r2SCAN+rVV10 run on short-circuited RhAl(001)/wz-Ga0.67Sc0.33N(0001)/RhAl(001) heterostructure with each electrode terminated by its Al plane, 8 cation planes thick, ordered alloy with zigzag chains of the rarer cation, CsCl-type RhAl strained to fit the film, abrupt single-domain model, at the interface that the polarization points away from (remark: not checked against measurements) finished: areal number density of film Sc to electrode Al contacts = 9.4 per nm², minimum distance between Sc in the film and Al in the electrode = 2.90 Å, average Sc–Al contact length (Sc in the film, Al in the electrode) = 3.12 Å